Simulation summary

We ran PBEsol ΔSCF on r²SCAN+rVV10 geometries on a surface Si atom (bonded to 4 Ni and Si, and to O of the adsorbate; 0.1 Å above the adsorbate-free surface's top heavy atom) beside intact adsorbed acetone on bare (010) surface of NiSi (space group Pnma, b < a and b < c) (adsorbed at a surface density of 0.89 × 10¹⁴ per cm²) (remark: its lab check passed, but had no case like this; the thin slab distorts; the surface is metastable, as it has a lower form) and found that its core-level Si 2p3/2 binding energy (from the Fermi level, calibrated to one measured line) is 99.92 eV and its core-level Si 2p3/2 binding-energy shift (relative to the substrate's own line) is 0.16 eV. When a surface Si atom (bonded to 4 Si; 0.8 Å below the surface's top heavy atom; one of 9 alike) of H-terminated Si(111) (one H per top-layer Si atom) is calculated with r²SCAN ΔSCF on r²SCAN+rVV10 geometries, the core-level Si 2p3/2 binding energy (from the vacuum level, calibrated to one measured line) is 104.00 eV, the core-level Si 2p3/2 binding-energy shift (relative to the substrate's own line) is 0.00 eV, the initial-state part of the Si 2p3/2 shift (relative to the substrate's own line) is -0.11 eV and the final-state (screening) part of the Si 2p3/2 shift (relative to the substrate's own line) is 0.11 eV.